With DFT-LDA, we obtain for SrSiF [R-3m] an atomic volume of 19.0 Å³/atom.

Calculations on HgZn4SeTe4 [Cm] (external pressure of 6 GPa) with HSE yield a computed band gap of 1.69 eV.

With GGA-PBEsol, we obtain for Rh4Ni3 [Cm] (at 5 GPa) a magnetic moment per atom of 0.28 μB/atom.

Calculations on Sc4RhAu2Ga [R-3m] with vdW-DF3-opt1 yield a density of states within about 0.2 eV of the Fermi energy of 0.663 states/eV per atom.